First-principles data

compound  space group  functional  result
tetragonal BaMg₂Pb₂  I4/mmm, no. 139  r2SCAN, for the best-conducting or the mean polarisation  lowest plasmon excitation energy (polarization-averaged or polarized along the best-conducting direction) 10.60 eV
BaCu6P2  P4/mmm  r2SCAN+rVV10  net magnetization 0.00 μ_B/atom
SrPd3In2  P6mm  PBEsol  bulk resistivity at room temperature 8.4 μΩ-cm
cubic Mo₃Tc  Fm-3m, no. 225  time-dependent LDA  energy of the dominant peak in the electron energy-loss spectrum from time-dependent DFT 25.2 eV
tetragonal ZrBeB  I4₁md, no. 109  PBEsol, Reuss's bound at 300 K  PBEsol-calculated K_Reuss at 300 K 174 GPa
Th2O2NF  R-3m  r2SCAN  atomic volume 15.2 A^3/atom
hexagonal Li₃B₂  P6₃/mmc, no. 194  phonons alone in r2SCAN, at 300 K  electronic mean free path ℓ at T = 300 K calculated with r²SCAN 13.9 nm
PbZr(BO3)2  R-3  r2SCAN  B_0 114 GPa
rhombohedral SrCdGe₂O₆  R3, no. 146  r2SCAN  computed band-gap energy 2.82 eV
cubic TiWRe₂  Fm-3m, no. 225  r2SCAN  r2SCAN resistivity of a square wire of width 8 nm at 300 K 32.8 μΩ-cm
trigonal Bi₂MgGeTe₅  P3m1, no. 156  r2SCAN  net magnetization 0.00 μ_B/atom
cubic YIn₇P₈  F-43m, no. 216  r2SCAN  computed band-gap energy 1.18 eV
HfTi4N5  R-3m  time-dependent LDA  energy of the dominant peak in the electron energy-loss spectrum from time-dependent DFT 24.1 eV
tetragonal NaAlSnS₄  I-4, no. 82  r2SCAN  formation energy per atom -0.99 eV/atom
tetragonal Ba₈Hf₇TiO₂₄  P4mm, no. 99  r2SCAN  computed band-gap energy 3.50 eV
DyMg4CuAg4  P4mm  a learned potential, at 300 K with vibrations, on a structure that the potential relaxed and DFT didn't  MLIP atomic volume at 300 K with phonon contributions 18.65 A^3/atom